DFT results

Formula  Space group  Theory  Bulk elastic modulus [GPa]
YPt<sub>5</sub>  P6/mmm  DFT (r2SCAN)  207